Simulation summary

Crystal  Case  Functional  Remark  Lower limit of the log10 uptake rate ratio (Cl-terminated Si/SiO2) at 400 °C  Lower limit of the log10 uptake rate ratio (Cl-terminated Si/SiO2) at 500 °C  Lower limit of the log10 uptake rate ratio (Cl-terminated Si/SiO2) at 600 °C  Upper limit of log10 selectivity (ratio of uptake rates) for Cl-terminated Si over SiO2 at 400 °C  Upper limit of log10 selectivity (ratio of uptake rates) for Cl-terminated Si over SiO2 at 500 °C  Upper limit of log10 selectivity (ratio of uptake rates) for Cl-terminated Si over SiO2 at 600 °C
Si(100)-(2×1), with one Cl on each dimer atom versus amorphous SiO2 with 4.1 OH per nm²  initial uptake of B2H6 with no inhibitor, precursor at 10 Pa  transition-state theory on rev-vdW-DF2//r2SCAN+rVV10 (no better than guessing on published processes)  this method missed its lab check on sticking probabilities; first steps on ideal surfaces, not a film's selectivity; one patch of a glass that a learned potential made; the limits are for a further step that takes 1 s or no time; the slab has a lower form; this approach missed its lab check on selectivity  -14.6  -14.4  -14.3  -7.2  -6.2  -5.4